Computed values

Task: estimate the r2SCAN meta-GGA result for LaScPt$_{2}$Si$_{2}$ [P$\bar{3}$m1].
Answer: volume-normalized absorption cross section of a small nanosphere in water (400–700 nm) 16 μm²/μm³ and volume-normalized absorption cross section of a small nanosphere in water (700–1350 nm) 7.3 μm²/μm³